Computed values

According to PBEsol, B1 lanthanum antimonide (remark: doubtful) has a mean density of states in a window of roughly ±0.2 eV centred on E_F of 0.156 states/eV per atom and a direction-averaged Drude plasma frequency of 1.622 eV. According to LDA, D022 TiAl3 (I4/mmm) (+0.8% uniaxial strain along [001]) has a mean density of states in a window of roughly ±0.2 eV centred on E_F of 0.402 states/eV per atom, a Fermi velocity averaged over the Fermi surface of 4.878 10⁵ m/s, a strain-induced change in total energy of 0.617 meV/atom and an applied uniaxial stress (σ > 0 for tension) of 1.846 GPa. According to LDA (VWN), rhombohedral antimony (R-3m) (+1% axial strain along [1-100] at fixed cross-section) (remark: doubtful) has a mean density of states in a window of roughly ±0.2 eV centred on E_F of 0.072 states/eV per atom. At the PBE level, gray tin (tin) (at 4 GPa) shows a mean density of states in a window of roughly ±0.2 eV centred on E_F of 0.043 states/eV per atom. At the r2SCAN level, AlCu (P3m1) shows a mean density of states in a window of roughly ±0.2 eV centred on E_F of 0.270 states/eV per atom, a Fermi velocity averaged over the Fermi surface of 7.869 10⁵ m/s, a direction-averaged Drude plasma frequency of 6.813 eV, an ω_p (basal plane) of 6.826 eV, a Drude plasma frequency for light polarized along c of 6.788 eV and an orientation-averaged ρλ product of 10.82 10⁻¹⁶ Ω m². At the r2SCAN level, HfTaN2 (P-3m1) shows a mean density of states in a window of roughly ±0.2 eV centred on E_F of 0.395 states/eV per atom, a Fermi velocity averaged over the Fermi surface of 5.032 10⁵ m/s, a direction-averaged Drude plasma frequency of 5.372 eV, an ω_p (basal plane) of 5.939 eV, a Drude plasma frequency for light polarized along c of 4.003 eV and an orientation-averaged ρλ product of 10.08 10⁻¹⁶ Ω m². At the LDA level, Rh (rhodium) (at 5 GPa) shows a mean density of states in a window of roughly ±0.2 eV centred on E_F of 1.239 states/eV per atom and a Fermi velocity averaged over the Fermi surface of 6.331 10⁵ m/s. According to PBE, Cu3Au-type Pt3In (under biaxial strain of -1.5% in the (001) plane, other dimensions fixed) has a mean density of states in a window of roughly ±0.2 eV centred on E_F of 0.706 states/eV per atom and a Fermi velocity averaged over the Fermi surface of 4.107 10⁵ m/s. At the AM05 level, PdMg (P4/mmm) (remark: doubtful: it relaxed to a cell whose proportions differ from the given one's by over 8%) shows a mean density of states in a window of roughly ±0.2 eV centred on E_F of 0.442 states/eV per atom and a Fermi velocity averaged over the Fermi surface of 7.996 10⁵ m/s. At the r2SCAN level, TiP-type zirconium monoarsenide (+2.4% isotropic strain within the (0001) plane) shows a mean density of states in a window of roughly ±0.2 eV centred on E_F of 0.356 states/eV per atom, a strain-induced change in total energy of 13.60 meV/atom and a mean in-plane stress (negative in compression) of 4.315 GPa. According to SCAN, TiPt2 (Cmmm) has a mean density of states in a window of roughly ±0.2 eV centred on E_F of 0.582 states/eV per atom, a spin polarization ratio near the Fermi energy of 42.46 % and a maximum spin magnetic moment on a single atom of 0.458 μ_B. At the PBEsol level, AlB2-type TiB2 (P6/mmm) (+2.4% uniaxial strain along [1-100]) shows a mean density of states in a window of roughly ±0.2 eV centred on E_F of 0.122 states/eV per atom, a direction-averaged Drude plasma frequency of 3.407 eV, an orientation-averaged ρλ product of 25.12 10⁻¹⁶ Ω m², a strain-induced change in total energy of 9.397 meV/atom and an applied uniaxial stress (σ > 0 for tension) of 14.76 GPa. At the vdW-DF-cx level, Nb2TaRu3 (P4/mmm) shows a mean density of states in a window of roughly ±0.2 eV centred on E_F of 1.001 states/eV per atom. According to PBEsol, TaVGe (P3m1) has a mean density of states in a window of roughly ±0.2 eV centred on E_F of 0.680 states/eV per atom, a Fermi velocity averaged over the Fermi surface of 3.122 10⁵ m/s, a direction-averaged Drude plasma frequency of 3.590 eV, an ω_p (basal plane) of 3.623 eV, an orientation-averaged ρλ product of 14.27 10⁻¹⁶ Ω m² and a basal-plane resistivity scaling figure of merit (ρ_0λ) of 13.66 10⁻¹⁶ Ω m². According to r2SCAN, W2MoC3 (P-6m2) has a mean density of states in a window of roughly ±0.2 eV centred on E_F of 0.163 states/eV per atom, a VRH shear modulus G of 277.5 GPa, a VRH Young's modulus of 672.8 GPa, a c11 of 696.3 GPa, a c12 of 240.2 GPa and a c13 of 174.3 GPa. At the r²SCAN+D3(BJ) level, NaGe2 (P-3m1) (on the lattice of SrGe2) shows a mean density of states in a window of roughly ±0.2 eV centred on E_F of 0.426 states/eV per atom and a Fermi velocity averaged over the Fermi surface of 5.063 10⁵ m/s.